hydrogenated amorphous silicon carbide (a-SiC:H, 42 at.% H, Si$_{40}$C$_{44}$H$_{60}$ cell), reaction Si-C + H2O → Si-OH + H-C of one molecule with one Si-C bond, at one 1.91 Å bond picked for a low product, with the attacked Si bonded to 1 H and 3 C, and the leaving C to 1 H and 3 Si at angles of 101°, 103° and 131° to the bond, at the transition state by r2SCAN+rVV10 (remark: the glass is a bond-switching model) => net atomic charge on the attacked Si (Bader) 2.66 e, Bader charge of the leaving carbon -1.84 e, Bader charge on the O atom of the molecule -1.38 e, partial charge (Bader) on the transferred H 0.65 e
a-Si:H with C_H = 10 at.% (simulation cell: H$_{12}$Si$_{108}$), reaction Si-Si + H2 → Si-H + H-Si of one molecule with one Si-Si bond, at one 2.43 Å bond picked for a low product, with the attacked Si bonded to 4 Si, and the leaving Si to 4 Si at angles of 62°, 91° and 119° to the bond, at the transition state by r2SCAN+rVV10 (remark: a learned potential made the glass; the highest of 2 saddles; a higher saddle may lie on the way) => net atomic charge on the attacked Si (Bader) -0.35 e, Bader charge of the leaving silicon 0.14 e, partial charge (Bader) on the attacking H of the molecule -0.22 e, partial charge (Bader) on the transferred H 0.08 e